r2SCAN+rVV10 predicts that the band of the twist of CH2 bonded to two C (one mode per cell) at the reacting site after the step O-H* + O-Si(nPr)Cl2* → (O)2Si(nPr)Cl* + HCl (earlier: Si(nPr)Cl3 binds at O-H and loses Cl as HCl) on amorphous SiO2 slab bearing 4.1 OH per square nanometer of surface (A_cell = 1.5 nm²) (remark: such values missed their lab check in r2SCAN+rVV10; one small patch, and a learned potential made the glass; the product may have lower forms) has a harmonic wavenumber of 1344 cm-1 and a ν̃_harm with H replaced by ²H of 982 cm-1.
r2SCAN+rVV10 predicts that the band of the rock of NH2 bonded to Si (the lower in wavenumber of 2 such; one mode per cell) at the reacting site after the step N-H* + Hf(NMe2)4 → N-Hf(NMe2)3* + HNMe2 on amorphous Si3N4 with 4.3 NH2 and 4.3 NH per nm² (1.2 nm² cell) (remark: such values missed their lab check in r2SCAN+rVV10; one small patch, and a learned potential made the glass; the product may have lower forms) has a harmonic wavenumber of 860 cm-1 and a ν̃_harm with H replaced by ²H of 688 cm-1.
r2SCAN+rVV10 predicts that the band of the C-C stretch of CH3 bonded to C (mixed with the symmetric N-C stretch of CH2 bonded to C and N; the 2nd highest in wavenumber of 3 such; one mode per cell) at the reacting site after the step Si-H* + Hf(NEt2)4 → Si-Hf(NEt2)3* + HNEt2 on Si(100)-(2×1), with one H on each dimer atom (1.2 nm² cell) (remark: the product may have lower forms) has a harmonic wavenumber of 1007 cm-1 and a ν̃_harm with H replaced by ²H of 834 cm-1.